Simulation summary

compound; system; theory; remark; defect-induced initial-state Ga 2p core-level shift for one atom 1.9 Å from the defect center [eV]; initial-state ΔBE(Zn 2p) due to the defect (avg. of 2 atoms, 2.0 Å from defect center) [eV]; defect-induced initial-state Hf 4f core-level shift for one atom 2.1 Å from the defect center [eV]; defect-induced initial-state O 1s core-level shift for one atom 2.8 Å from the defect center [eV]; defect-induced initial-state O 1s binding-energy shift averaged over 2 atoms 3.0 Å from the defect center (lower-valued of 2 site types at that distance) [eV]; initial-state O 1s core-level shift (CLS) in binding energy due to the defect for a single atom at 3.0 Å from its centre (higher in value of 2 inequivalent sites there) [eV]
amorphous HfO2 on amorphous InGaZn4O7; "O vacancy with added N (charge -1; 0.9 Å into the amorphous InGaZn4O7 from the interface; nearest its centre are N at 0.0 Å, Ga at 1.9 Å and Zn at 2.0 Å) in a stack"; PBEsol on HSE06 geometries; "atoms' shifts narrowly missed their lab check; one small model of the interface"; -0.22; -0.16; -0.31; -0.43; -0.23; -0.17